Calculated properties

Compound  Symmetry  Functional  Remark  Volume [Å^3/atom]
Cs2 H4 Ni1  I4/mmm  LDA  -  20.2
Nb2ReWSe8  Cm  rVV10  -  21.7
Al5 Co2 Ni1 Pt2  Amm2  r2SCAN  -  12.8
VSeSH  Pm  r2SCAN+D3(BJ)  -  14.1
Fe5 Ge3  Im-3m  r2SCAN  doubtful  12.4
TiMn3Co4  Im-3m  r2SCAN  doubtful  12.0
ScTi2PtN  I4/mcm  r2SCAN  -  14.4
Mg2RuAl  Cmcm  PBEsol  -  17.4